First-principles data

Experiment gives GaSb (F-43m) an electronic permittivity of 14.44 (300 K, reflectance and oscillator fit).
Q: What does r²SCAN give for GaSb (gallium(III) antimonide)?
A: The optical permittivity ε_opt is 15.63, the lowest optical phonon frequency ω_opt(Γ) is 223 cm⁻¹, the maximum zone-center phonon frequency with LO-TO splitting is 232 cm⁻¹ and the inverse effective dielectric constant (1/ε∞ − 1/ε_0) is 0.0044.